Calculated properties

According to r2SCAN, Ti₂VSi₂ in P4/mbm has a net magnetization of 0.0 Bohr magnetons per atom. At the r2SCAN level, Li₄Sc₃PaS₈ in R3̄m shows a net magnetization of 0.0 Bohr magnetons per atom. According to r2SCAN, Mo₂NiIr in Pmm2 has a net magnetization of 0.0 Bohr magnetons per atom. At the r2SCAN+U level, CuNpO₄ in P2₁/c shows a net magnetization of 0.0 Bohr magnetons per atom. According to r2SCAN+rVV10, MnSb₂Se₄ in C2/m has a net magnetization of 0.0 Bohr magnetons per atom. At the r2SCAN level, MgFe₄Pt₅ in P4/mmm shows a net magnetization of 1.4 Bohr magnetons per atom. According to r2SCAN+rVV10, C₃₂H₂₆CuN₈O₁₀ in P1̄ has a net magnetization of 0.0 Bohr magnetons per atom. At the r2SCAN+U level, Ra₂CuGe₂O₇ in P4̄2₁m shows a net magnetization of 0.0 Bohr magnetons per atom. According to r2SCAN+U, HfV₂O₆ in C2/m has a net magnetization of 0.0 Bohr magnetons per atom. At the r2SCAN+U level, LiCo₂O₄ in C2/c shows a net magnetization of 0.0 Bohr magnetons per atom. At the r2SCAN level, MnCo₄Al₅ in P4/mmm shows a net magnetization of 0.0 Bohr magnetons per atom. At the r2SCAN+U level, SrCaV(PO4)2 in P-1 shows a net magnetization of 0.0 Bohr magnetons per atom. At the r2SCAN level, MnPd₁₂Bi₃ in P4/mmm shows a net magnetization of 0.0 Bohr magnetons per atom. According to r2SCAN, Li₂SrNbF₈ in I4̄ has a net magnetization of 0.1 Bohr magnetons per atom. According to r2SCAN+U+rVV10, K₂MnSnCl₆ in P1̄ has a net magnetization of 0.0 Bohr magnetons per atom. At the r2SCAN+rVV10 level, Cs₃PCl₇ in P4/mbm shows a net magnetization of 0.0 Bohr magnetons per atom.